Within PBEsol, tetragonal PuPt3 [P4/mmm, No. 123] (remark: not the ground state) is found to have a net magnetic moment μ of 0.00 Bohr magnetons per atom.
Within r2SCAN, RhAs [Pnma] (-1.6% uniaxial strain along [001]) is found to have a calculated energy gap of 0.00 eV. Experimentally, unstrained RhAs (B31, Pnma) has a band gap of 0 eV (a metal, no gap).